Simulation summary

compound	system	functional	remark	mean length of the stretching bonds [Å]
α-cristobalite SiO2(101) surface with 4.9 single silanol groups per nm²	band of the symmetric C-H stretch of CH3 bonded to C (6 modes per cell) at the reacting site after the step O-H* + Hf(NEt2)4 → O-Hf(NEt2)3* + HNEt2, simulation cell of 1.6 nm²	GGA-PBEsol	the product may have lower forms	1.104